Simulation summary

Q: What does LAK on r2SCAN geometries give for an O atom (bonded to 1 In, 1 Ga and 1 Zn; 3.85 Å from the defect) at interstitial H (charge -1; as a hydroxyl; nearest metals Zn at 2.4 Å, In at 2.7 Å, Ga at 2.7 Å, Zn at 2.7 Å and In at 2.8 Å) in amorphous In-Ga-Zn oxide (In:Ga:Zn = 1:3:2) (remark: such values missed their lab check; a learned potential made the glass; metals trap two of the electrons, and in HSE06 such forms are almost never as stable as charge +1; includes a lasting rearrangement of the glass; the sign means little, as η is near 1)?
A: The quadrupole coupling C_Q of ¹⁷O is 3.18 MHz.

Q: What does r2SCAN with semicore states give for an O atom (bonded to 2 In, 1 Ga and 1 Zn at 1.90 to 2.20 Å) in amorphous In-Ga-Zn oxide (In:Ga:Zn = 1:2:1) (defect-free, quenched sample 4) (remark: such values missed their lab check; a learned potential made the glass)?
A: The quadrupole coupling C_Q of ¹⁷O is -1.43 MHz.

Q: What does LAK on r2SCAN geometries give for an O atom (of a hydroxyl; neighbours Ga at 1.86 Å (which has 4 O), Zn at 1.95 Å (2 O); H at 0.993 Å; 0.99 Å from the defect) at interstitial H (charge -1; as a hydroxyl; nearest metals Ga at 2.4 Å, Zn at 2.5 Å, Ga at 2.5 Å, Zn at 2.7 Å and Zn at 2.8 Å) in melt-quenched amorphous InGaZnO4 (quench rate 3 K/ps) (remark: such values missed their lab check; a learned potential made the glass; it may ionize in a larger cell; metals trap two of the electrons, and in HSE06 such forms are almost never as stable as charge +1; includes a lasting rearrangement of the glass; the sign means little, as η is near 1)?
A: The quadrupole coupling C_Q of ¹⁷O is -5.94 MHz and the field-gradient asymmetry η is 0.88.

Task: estimate the r2SCAN with semicore states result for an O atom (bonded to 3 In and 1 Zn at 2.08 to 2.22 Å) in a-InGaZnO (In:Ga:Zn = 4:1:1) (defect-free, quenched sample 3) (remark: such values missed their lab check; a learned potential made the glass).
Answer: quadrupole coupling C_Q of ¹⁷O -2.65 MHz

Q: What does r²SCAN give for an O atom (bonded to 1 In and 2 Zn; 2.93 Å from the defect) at interstitial H (charge -1; as a hydroxyl; nearest metals Zn at 2.2 Å, In at 2.4 Å, In at 2.6 Å, In at 2.7 Å and Ga at 3.0 Å) in a-InGaZnO (In:Ga:Zn = 3:1:2) (remark: such values missed their lab check; a learned potential made the glass; metals trap two of the electrons, and in HSE06 such forms are almost never as stable as charge +1)?
A: The quadrupole coupling C_Q of ¹⁷O is 2.55 MHz and the field-gradient asymmetry η is 0.23.

Task: estimate the r²SCAN result for an O atom (bonded to 4 In and 1 Ga; to 3 In and 1 Ga without the defect; 3.44 Å from the defect) at interstitial H (charge +1; as a hydroxyl; nearest metals In at 2.5 Å, Zn at 2.6 Å, In at 2.8 Å, In at 2.8 Å and Zn at 2.8 Å) in a-InGaZnO (In:Ga:Zn = 3:1:1) (remark: such values missed their lab check; a learned potential made the glass; includes a lasting rearrangement of the glass).
Answer: quadrupole coupling C_Q of ¹⁷O -2.79 MHz and field-gradient asymmetry η 0.75

Task: estimate the r²SCAN result for an O atom (bonded to 1 In, 2 Ga and 1 Zn; 3.64 Å from the defect) at interstitial H (charge -1; as a hydroxyl; nearest metals Zn at 2.6 Å, Ga at 2.6 Å, In at 2.8 Å, Ga at 2.9 Å and Zn at 3.3 Å) in a-InGaZnO (In:Ga:Zn = 3:2:1) (remark: such values missed their lab check; a learned potential made the glass; metals trap two of the electrons, and in HSE06 such forms are almost never as stable as charge +1; includes a lasting rearrangement of the glass).
Answer: quadrupole coupling C_Q of ¹⁷O 3.09 MHz and field-gradient asymmetry η 0.33

Task: estimate the LAK on r2SCAN geometries result for an O atom (bonded to 2 In and 2 Zn; 3.57 Å from the defect) at interstitial H (charge -1; as a hydroxyl; nearest metals Ga at 2.4 Å, Ga at 2.6 Å, Zn at 2.6 Å, In at 2.7 Å and In at 2.8 Å) in a-InGaZnO (In:Ga:Zn = 5:1:3) (remark: such values missed their lab check; a learned potential made the glass; it may ionize in a larger cell; metals trap two of the electrons, and in HSE06 such forms are almost never as stable as charge +1; includes a lasting rearrangement of the glass).
Answer: quadrupole coupling C_Q of ¹⁷O 2.51 MHz

Task: estimate the r²SCAN result for an O atom (bonded to 1 Ga and 2 Zn; 2.07 Å from the defect) at interstitial H (charge +1; as a hydroxyl; nearest metals Zn at 2.3 Å, Zn at 2.5 Å, Zn at 2.5 Å, In at 2.6 Å and Ga at 2.7 Å) in a-InGaZnO (In:Ga:Zn = 1:1:4) (remark: such values missed their lab check; a learned potential made the glass).
Answer: quadrupole coupling C_Q of ¹⁷O 5.03 MHz and field-gradient asymmetry η 0.61

Task: estimate the r²SCAN result for an O atom (bonded to 3 In; to 4 In without the defect; 3.81 Å from the defect) at an O vacancy (charge 0; the missing O was bonded to 4 In; nearest metals In at 1.6 Å, In at 1.8 Å, In at 2.2 Å, In at 2.5 Å and In at 3.6 Å) in non-crystalline In2O3 (remark: such values missed their lab check; a learned potential made the glass).
Answer: quadrupole coupling C_Q of ¹⁷O 4.31 MHz and field-gradient asymmetry η 0.27

Task: estimate the r²SCAN result for an O atom (bonded to 1 In, 1 Ga and 1 Zn; 3.12 Å from the defect) at an O vacancy holding one H (charge +1; as H on metal; the missing O was bonded to 2 In and 2 Zn; nearest metals Zn at 1.8 Å, Zn at 1.9 Å, In at 2.0 Å, In at 2.6 Å and In at 3.7 Å) in a-InGaZnO (In:Ga:Zn = 4:2:3) (remark: such values missed their lab check; a learned potential made the glass).
Answer: quadrupole coupling C_Q of ¹⁷O 4.55 MHz and field-gradient asymmetry η 0.07

Task: estimate the r²SCAN result for an O atom (bonded to 2 In and 2 Zn; 2.51 Å from the defect) at an O vacancy holding two H (charge +2; as one H on metal and a hydroxyl; the missing O was bonded to 1 In, 1 Ga and 2 Zn; nearest metals In at 1.8 Å, Zn at 2.0 Å, Zn at 2.2 Å, Ga at 2.4 Å and Zn at 3.6 Å) in a-InGaZnO (In:Ga:Zn = 2:1:1) (remark: such values missed their lab check; a learned potential made the glass).
Answer: quadrupole coupling C_Q of ¹⁷O -2.42 MHz and field-gradient asymmetry η 0.03